Simulation summary

Yb-123 (Cu3YbBa2O7) / r2SCAN meta-GGA / density 7.31 g/cm³ / energy above competing phases 9 meV/atom / cohesive energy 4.87 eV/atom / states at Fermi level 0.20 per eV per atom
KSr2CoO4 (C2/c) / r2SCAN+U / density 4.30 g/cm³ / energy above competing phases 84 meV/atom